Within LDA, tetragonal AgIn (space group P4/mmm) (+1.2% biaxial strain in the (001) plane) is found to have a lattice parameter a of 3.076 angstrom, a c-axis lattice parameter of 4.077 angstrom, a theoretical density of 9.584 g cm⁻³, an average nearest-neighbor distance of 2.981 angstrom, a minimum distance from In to its nearest neighbors of 2.981 angstrom and a maximum first-shell In–neighbour separation r$_{max}$ of 3.076 angstrom.

Within PBEsol, 4H-SiC (space group P63mc) (+1.6% uniaxial strain along [1-100]) is found to have a lattice parameter a of 3.118 angstrom, a c-axis lattice parameter of 10.08 angstrom, a theoretical density of 3.169 g cm⁻³, an average nearest-neighbor distance of 1.893 angstrom, a minimum distance from C to its nearest neighbors of 1.892 angstrom and a maximum first-shell C–neighbour separation r$_{max}$ of 1.906 angstrom. In the lab, unstrained SiC (4-layer polytype, P63mc) shows a density of 3.21 g/cm³ (ceramic, sintered, mixed 4H/6H, powder with 0.6 wt% O). In the lab, unstrained SiC (4H, P63mc) shows a = 3.08, c = 10.082 Å (298 K).

tetragonal Li$_{2}$MnCoP$_{2}$ (space group P$\bar{4}$m2) was studied in PBE, where its lattice parameter a equals 3.705 angstrom, its c-axis lattice parameter equals 5.881 angstrom, its theoretical density equals 3.902 g cm⁻³ and its average nearest-neighbor distance equals 2.353 angstrom.

hexagonal Ag$_{3}$Ni$_{2}$In (space group P$\bar{6}$m2) (+1% biaxial strain in the (0001) plane) was studied in r2SCAN, where its lattice parameter a equals 2.929 angstrom, its c-axis lattice parameter equals 12.89 angstrom, its theoretical density equals 9.637 g cm⁻³, its average nearest-neighbor distance equals 2.690 angstrom, its minimum distance from In to its nearest neighbors equals 2.629 angstrom and its maximum first-shell In–neighbour separation r$_{max}$ equals 2.929 angstrom.